Simulation summary

At the DFT (PBEsol) level, the (010) surface of AlTaO4 [Pbcn] (11.3 Å film) shows an ionization potential of 7.1 eV.

According to HSE06 hybrid DFT, the (11-20) surface of GaInAsSb [P3m1] (8.6 Å film) has an ionization potential of 5.3 eV.